According to r2SCAN+rVV10, CsCaSb (P4/nmm, #129) has a heat of formation of -1.03 eV per atom.
At the DFT (r2SCAN) level, Ti2Ta3Ge3 (P63/mcm) shows a heat of formation of -0.52 eV per atom.
According to DFT (r2SCAN), Sc$_6$N$_2$S (C2/m, #12) has a heat of formation of -1.35 eV per atom.
According to DFT (r2SCAN), LaPdIn (P-62m) has a heat of formation of -0.89 eV per atom.
According to r2SCAN+U, LiMnAlF$_6$ (P$\bar{3}$1c, #163) has a heat of formation of -3.45 eV per atom.
According to r2SCAN+U, KBa2NpO5 (Immm) has a heat of formation of -2.94 eV per atom.
At the DFT (r2SCAN) level, La$_{12}$Rh$_6$Sn (Im$\bar{3}$, #204) shows a heat of formation of -0.67 eV per atom.
At the r2SCAN+U level, CaMnO$_2$ (R$\bar{3}$m, #166) shows a heat of formation of -2.61 eV per atom.
According to DFT (r2SCAN), Nd$_3$NbO$_7$ (Pnma, #62) has a heat of formation of -3.52 eV per atom.
At the DFT (r2SCAN) level, Ni$_4$GaSn (Pmc2$_1$, #26) shows a heat of formation of -0.20 eV per atom.
According to DFT (r2SCAN), CaCo2PtSi2 (Imma) has a heat of formation of -0.68 eV per atom.
At the DFT (r2SCAN) level, BaAg$_3$As$_2$ (C2/m, #12) shows a heat of formation of -0.48 eV per atom.
At the DFT (r2SCAN) level, Y$_3$Ni$_2$Ru (P4/mmm, #123) shows a heat of formation of -0.34 eV per atom.
At the DFT (r2SCAN) level, Ca$_2$Pd$_5$Bi$_3$ (Cmc2$_1$, #36) shows a heat of formation of -0.56 eV per atom.
According to DFT (r2SCAN), GdNpO$_5$ (C2/c, #15) has a heat of formation of -3.08 eV per atom.
According to DFT (r2SCAN), LiCu$_3$O$_2$ (Ibam, #72) has a heat of formation of -0.91 eV per atom.